First-principles data

At the r2SCAN+rVV10 level, acetylacetone (enol) adsorbed on fluorinated anatase TiO2(001), with 4.7 terminal F per nm² (0.78 intact molecules per nm²) (remark: the real surface's reconstruction is left out) shows a length of the shortest adsorbate-to-surface O-Ti bond of 2.00 angstrom, a largest change in O-H bond length on adsorption of -0.048 angstrom, a largest change in C-O bond length on adsorption of 0.037 angstrom and a largest change in C-C bond length on adsorption of -0.027 angstrom.